Computed values

A thin (100)-oriented layer of BaTiNiAs₂ (about 12 Å thick, with Zr for the outermost Ti) was studied in HSE (remark: doubtful), where its ionization energy equals 3.91 eV.